compound	system	method	remark	principal ¹⁷⁷Hf hyperfine value (smallest in size) [MHz]	principal ¹⁷⁷Hf hyperfine value (middle in size) [MHz]	principal ¹⁷⁷Hf hyperfine value (largest in size) [MHz]
monoclinic HfO2	yttrium–aluminum complex (Y_Hf–Al_Hf), charge -1, spin 1/2, about C1 symmetry, nucleus: Hf with 7 O at 2.03 to 2.28 Å, 3.71 Å from the atom with the most spin	HSE06 hybrid DFT	this charge is never the stable one; the isotropic part lacks core polarization	-2.49	-5.29	-5.69